compound, case, theory, remark, photon energy at which the O K-edge absorption cross section first reaches 0.25 Mb [eV], centroid energy of the O K-edge absorption spectrum between 528 and 548 eV [eV], O K-edge NEXAFS peak position (1st of 3) [eV], O K-edge photoabsorption peak location (no. 2 of 3) [eV], O K-edge XAS peak energy E_peak (3rd of 3) [eV]
amorphous InGaZnO4, "O atom (neighbours Zn at 2.00 Å (which has 4 O), In at 2.15 Å (6 O), In at 2.16 Å (6 O), In at 2.20 Å (6 O)), defect-free, quenched sample 2, 1 eV broadening, energy scale calibrated to ZnO's measured peak", LAK with a full core hole on r2SCAN geometries, such values missed their lab check; a learned potential made the glass, 531.89, 538.44, 533.9, 537.7, 540.0